Crystal	Space group	System	Theory	Result
VCo3	Pm-3m	As-on-vanadium substitution (As_V), 1 in 8	PET-OMat-S (machine-learned potential)	energy of substitution 0.55 eV
Ti2V3Fe	R-3m	Nb substituting for Ti, 12.5% Nb	DFT (LDA)	N(E) within ~0.4 eV of E_F 0.981 states/eV per atom
(001) Ti4NiAl7 surface	Immm	18.0 Å film	EAM (force field)	surface energy per unit area 1.19 J/m²
Ge2Si3C3	Pm	-	DFT-HSE06	N(E) within ~0.4 eV of E_F 0.134 states/eV per atom
HfSn2PtSe8	-	Ga-on-Sn substitution (Ga_Sn) (site 2 of 2) in a sheet, 1 in 6	MACE-MPA-0+D3(BJ) (machine-learned potential)	energy of substitution 0.20 eV
YZnNiGe2	I-4m2	Zr-on-Y substitution (Zr_Y), 1 in 5	r²SCAN+SOC	N(E) within ~0.4 eV of E_F 0.235 states/eV per atom
Sc4Pd2AgIn	R-3m	-	r²SCAN+SOC	N(E) within ~0.4 eV of E_F 0.696 states/eV per atom
NaLiMg4In2Se8	Pm	-	DFT-HSE06	median optical transition energy 6.795 eV